{"compound": "CsK3H4", "space_group": "I4/mmm", "system": "+0.8% biaxial strain in the (001) plane", "method": "DFT-PBEsol", "min. optical phonon freq. at Γ (imag. as negative) [cm^-1]": 57.50, "mean clamped-ion dielectric constant": 2.971, "zero-frequency electronic refractive index (directional average)": 1.724, "extraordinary minus ordinary refractive index": -0.007}
{"compound": "L12 HfIr3", "method": "SOGGA", "min. optical phonon freq. at Γ (imag. as negative) [cm^-1]": 139.9}
{"compound": "WNbC2 (tungsten niobium carbide)", "space_group": "Pmm2, No. 25", "system": "cell parameters taken from WMoC2", "method": "MACE-MPA-0 (machine-learned potential)", "min. optical phonon freq. at Γ (imag. as negative) [cm^-1]": 160.6}
{"compound": "ordered Ta0.5Nb0.5Mo4", "space_group": "Cmmm, No. 65", "system": "-1% (001) biaxial strain", "method": "DFT-r2SCAN", "min. optical phonon freq. at Γ (imag. as negative) [cm^-1]": 110.2}
{"compound": "PdInSn intermetallic", "space_group": "F-43m, No. 216", "method": "rev-vdW-DF2", "min. optical phonon freq. at Γ (imag. as negative) [cm^-1]": 124.5}
{"compound": "BaRhCoP2", "space_group": "I-4m2", "system": "on the lattice of BaRhCoAs2", "method": "PET-OMat-S (machine-learned potential)", "min. optical phonon freq. at Γ (imag. as negative) [cm^-1]": 56.97}
{"compound": "CdHfO3 (cadmium hafnium oxide)", "space_group": "R-3, No. 148", "system": "+1.6% (10-10) biaxial strain", "method": "DFT-r2SCAN", "min. optical phonon freq. at Γ (imag. as negative) [cm^-1]": 100.2}
{"compound": "CaCdAg4 intermetallic", "space_group": "F-43m, No. 216", "method": "MACE-MPA-0 (machine-learned potential)", "min. optical phonon freq. at Γ (imag. as negative) [cm^-1]": 35.38}
{"compound": "MgYSn2 intermetallic", "space_group": "P4/mmm, No. 123", "system": "shear strain of +2.25% between the [001] and [110] directions", "method": "DFT-PBEsol", "min. optical phonon freq. at Γ (imag. as negative) [cm^-1]": 85.49}
{"compound": "TiS2 (titanium sulfide)", "space_group": "Pbca, No. 61", "method": "GFN1-xTB (tight binding)", "min. optical phonon freq. at Γ (imag. as negative) [cm^-1]": 95.47}
{"compound": "ordered BeSe0.4Te0.6", "space_group": "I-4m2, No. 119", "method": "PET-OMAD-S (machine-learned potential)", "min. optical phonon freq. at Γ (imag. as negative) [cm^-1]": 67.95}
{"compound": "TiNb2Co intermetallic", "space_group": "Imm2, No. 44", "system": "cell parameters taken from TiMo2Co", "method": "MACE-MPA-0 (machine-learned potential)", "min. optical phonon freq. at Γ (imag. as negative) [cm^-1]": 128.9}